{"formula": "tetragonal (P42/nmc) Hf0.5Zr0.5O2 with La on 3.12% of the cation sites, Gd on 3.12% of the cation sites and compensating vacancies on 1.56% of the O sites", "case": "stress-free, one quasi-random Hf15Zr15LaGdO63 cell", "xc": "HSE06 on r2SCAN+rVV10 geometries", "remark": "the same calculation in r2SCAN+rVV10 missed its lab check; the tetragonal cell is distorted, and is tetragonal only on average", "energy relative to the polar orthorhombic Pca2_1 phase [meV per formula unit]": 16.3}
{"formula": "antipolar o-HfO2 (Pbca) with 12.5% of cation sites occupied by Al and 6.25% by Mo", "case": "fully relaxed Hf26Al4Mo2O64 supercell, one special quasi-random structure", "xc": "DFT (LDA)", "remark": "not checked against measurements", "energy relative to the polar orthorhombic Pca2_1 phase [meV per formula unit]": 11.8}
{"formula": "antipolar orthorhombic (Pbca) ZrO2 with La on 3.12% of the cation sites, Sc on 3.12% of the cation sites and compensating vacancies on 1.56% of the O sites", "case": "stress-free, one quasi-random Zr30LaScO63 cell", "xc": "DFT-PBEsol", "remark": "not checked against measurements", "energy relative to the polar orthorhombic Pca2_1 phase [meV per formula unit]": -10.1}
{"formula": "magnesium-doped tetragonal ZrO2 (P42/nmc), 3.12% of cation sites, with O vacancies on 1.56% (compensating) plus 1.56% (uncompensated) of O sites", "case": "fully relaxed Zr31MgO62 supercell, one special quasi-random structure", "xc": "r2SCAN+rVV10", "remark": "this method missed its lab check", "energy relative to the polar orthorhombic Pca2_1 phase [meV per formula unit]": 11.8}